Within r2SCAN shifted to the HSE06 gap, AgScP2O7 [P21/c] is found to have an absorption threshold for vertical transitions at α = 1 μm⁻¹ of 5.97 eV, a theoretical E$_{onset}$ − E$_{g}$ of 0.67 eV, an absorption threshold for vertical transitions at α = 10 μm⁻¹ of 6.53 eV, a coefficient of direct absorption for 589 nm light of 0.00 per μm and a maximum theoretical PV efficiency for a 0.5-micrometer-thick absorber (direct absorption only) of 0.0 %.

SrK$_{2}$I$_{2}$Br$_{2}$ [#12] was studied in r2SCAN+rVV10 shifted to the HSE06 gap, where its absorption threshold for vertical transitions at α = 1 μm⁻¹ equals 4.99 eV, its theoretical E$_{onset}$ − E$_{g}$ equals 0.33 eV, its absorption threshold for vertical transitions at α = 10 μm⁻¹ equals 5.76 eV, its coefficient of direct absorption for 589 nm light equals 0.00 per μm and its maximum theoretical PV efficiency for a 0.5-micrometer-thick absorber (direct absorption only) equals 0.0 %.

C$_{17}$H$_{17}$ClN$_{2}$O$_{3}$ [#2] was studied in r2SCAN+rVV10 shifted to the HSE06 gap, where its absorption threshold for vertical transitions at α = 1 μm⁻¹ equals 3.53 eV, its theoretical E$_{onset}$ − E$_{g}$ equals 0.05 eV, its absorption threshold for vertical transitions at α = 10 μm⁻¹ equals 4.13 eV, its coefficient of direct absorption for 589 nm light equals 0.00 per μm and its maximum theoretical PV efficiency for a 0.5-micrometer-thick absorber (direct absorption only) equals 1.1 %.

Within r2SCAN shifted to the HSE06 gap, CuSbBO$_{5}$ [#15] is found to have an absorption threshold for vertical transitions at α = 1 μm⁻¹ of 3.69 eV, a theoretical E$_{onset}$ − E$_{g}$ of 0.08 eV, an absorption threshold for vertical transitions at α = 10 μm⁻¹ of 3.72 eV, a coefficient of direct absorption for 589 nm light of 0.00 per μm and a maximum theoretical PV efficiency for a 0.5-micrometer-thick absorber (direct absorption only) of 0.6 %.

Na4CoO3 [Cc] was studied in r2SCAN+U shifted to the HSE06 gap, where its absorption threshold for vertical transitions at α = 1 μm⁻¹ equals 2.92 eV, its theoretical E$_{onset}$ − E$_{g}$ equals 0.16 eV, its absorption threshold for vertical transitions at α = 10 μm⁻¹ equals 4.30 eV, its coefficient of direct absorption for 589 nm light equals 0.00 per μm and its maximum theoretical PV efficiency for a 0.5-micrometer-thick absorber (direct absorption only) equals 5.3 %.

WPb$_{2}$Li$_{2}$O$_{6}$ [#147] was studied in r2SCAN+rVV10 shifted to the HSE06 gap, where its absorption threshold for vertical transitions at α = 1 μm⁻¹ equals 3.79 eV, its theoretical E$_{onset}$ − E$_{g}$ equals 0.92 eV, its absorption threshold for vertical transitions at α = 10 μm⁻¹ equals 4.09 eV, its coefficient of direct absorption for 589 nm light equals 0.00 per μm and its maximum theoretical PV efficiency for a 0.5-micrometer-thick absorber (direct absorption only) equals 0.2 %.

WFeLiO$_{4}$Cl [#11] was studied in r2SCAN+U shifted to the HSE06 gap, where its absorption threshold for vertical transitions at α = 1 μm⁻¹ equals 3.65 eV, its theoretical E$_{onset}$ − E$_{g}$ equals 0.20 eV, its absorption threshold for vertical transitions at α = 10 μm⁻¹ equals 4.94 eV, its coefficient of direct absorption for 589 nm light equals 0.00 per μm and its maximum theoretical PV efficiency for a 0.5-micrometer-thick absorber (direct absorption only) equals 0.6 %.

Tc$_{2}$NiO$_{8}$ [#12] was studied in r2SCAN+U+rVV10 shifted to the HSE06 gap, where its absorption threshold for vertical transitions at α = 1 μm⁻¹ equals 4.08 eV, its theoretical E$_{onset}$ − E$_{g}$ equals 0.10 eV, its absorption threshold for vertical transitions at α = 10 μm⁻¹ equals 4.26 eV, its coefficient of direct absorption for 589 nm light equals 0.00 per μm and its maximum theoretical PV efficiency for a 0.5-micrometer-thick absorber (direct absorption only) equals 0.0 %.

Within r2SCAN shifted to the HSE06 gap, AlPt$_{3}$KO$_{8}$ [#8] is found to have an absorption threshold for vertical transitions at α = 1 μm⁻¹ of 3.09 eV, a theoretical E$_{onset}$ − E$_{g}$ of 0.10 eV, an absorption threshold for vertical transitions at α = 10 μm⁻¹ of 3.58 eV, a coefficient of direct absorption for 589 nm light of 0.00 per μm and a maximum theoretical PV efficiency for a 0.5-micrometer-thick absorber (direct absorption only) of 3.4 %.

ReYLi$_{2}$N$_{4}$ [#5] was studied in r2SCAN shifted to the HSE06 gap, where its absorption threshold for vertical transitions at α = 1 μm⁻¹ equals 3.61 eV, its theoretical E$_{onset}$ − E$_{g}$ equals 0.25 eV, its absorption threshold for vertical transitions at α = 10 μm⁻¹ equals 3.68 eV, its coefficient of direct absorption for 589 nm light equals 0.00 per μm and its maximum theoretical PV efficiency for a 0.5-micrometer-thick absorber (direct absorption only) equals 0.8 %.

C$_{13}$H$_{10}$N$_{2}$O$_{4}$ [#2] was studied in r2SCAN+rVV10 shifted to the HSE06 gap, where its absorption threshold for vertical transitions at α = 1 μm⁻¹ equals 3.31 eV, its theoretical E$_{onset}$ − E$_{g}$ equals 0.12 eV, its absorption threshold for vertical transitions at α = 10 μm⁻¹ equals 3.64 eV, its coefficient of direct absorption for 589 nm light equals 0.00 per μm and its maximum theoretical PV efficiency for a 0.5-micrometer-thick absorber (direct absorption only) equals 2.1 %.

LaSeO$_{4}$F [#12] was studied in r2SCAN shifted to the HSE06 gap, where its absorption threshold for vertical transitions at α = 1 μm⁻¹ equals 6.86 eV, its theoretical E$_{onset}$ − E$_{g}$ equals 0.44 eV, its absorption threshold for vertical transitions at α = 10 μm⁻¹ equals 7.35 eV, its coefficient of direct absorption for 589 nm light equals 0.00 per μm and its maximum theoretical PV efficiency for a 0.5-micrometer-thick absorber (direct absorption only) equals 0.0 %.